Calculated properties

Task: estimate the r2SCAN result for Si at infinite dilution in hexagonal Al3Hf3C5 in P63/mmc.
Answer: heat of solution of Si on C's site 1.98 eV, heat of solution of Si on C's site at saturation 2.05 eV and change of volume by one atom of Si on C's site 13.7 Å³

Q: What does r2SCAN give for a dilute Si solute in rock-salt NbC in Fm-3m?
A: The heat of solution of Si on C's site is 3.32 eV, the heat of solution of Si on C's site at saturation is 3.92 eV and the change of volume by one atom of Si on C's site is 11.0 Å³.

Q: What does r2SCAN give for Si at infinite dilution in monoclinic NbTi2C2 in C2/c?
A: The heat of solution of Si on C's site is 1.44 eV, the heat of solution of Si on C's site at saturation is 3.47 eV and the change of volume by one atom of Si on C's site is 10.9 Å³.

Q: What does r2SCAN give for a dilute Si solute in ZrTiC2 in R-3m?
A: The heat of solution of Si on C's site is 1.74 eV, the heat of solution of Si on C's site at saturation is 2.63 eV and the change of volume by one atom of Si on C's site is 11.3 Å³.